Q: What does rev-vdW-DF2 give for tailed-C7 adsorbed on Rh(211) (tailed-C7: a ring of six bare carbon atoms with a seventh on it)?
A: The shortest adsorbate-to-substrate C–Rh bond distance is 1.96 Å and the maximum C-C bond length within the adsorbate is 1.51 Å.